We ran PET-OMAD-S (machine-learned potential) on AgAlGeO4 (space group I-4) (remark: without LO-TO splitting) and found that its top zone-centre optical mode is 839 1/cm.